a model fitted to full electron-phonon transport (PBEsol, on bands fitted to HSE06's) gives BeAl2C2 [P-4m2] (carriers: electrons) an n-type PF_max of 33 μW/(cm K²).